First-principles data

[DFT (PBEsol)] W2MoSi6 in No. 69: a = 4.530 Å, unit cell dimension b = 7.827 Å, c-axis lattice parameter = 13.59 Å
[DFT (PBE)] TaW2MoN4 in No. 156: a = 2.869 Å, c-axis lattice parameter = 11.63 Å